Calculated properties

Compound; System; Method; Remark; Result
SiH4 adsorbed on the clean m-HfO2(-111) surface; coverage 0.76 per nm², intact; r²SCAN+rVV10; at best metastable, as a reacted form is lower in r2SCAN+rVV10; "min. d(H–Hf), adsorbate H to surface Hf 2.03 Å; min. d(Si–O), adsorbate Si to surface O 1.73 Å; maximum adsorption-induced Si–H bond length change 0.169 Å"
atomic H adsorbed on Hf/N-terminated HfN(100); -; rev-vdW-DF2; the program warned about an electronic state; minimum bond length from adsorbed-species hydrogen to surface hafnium 1.91 Å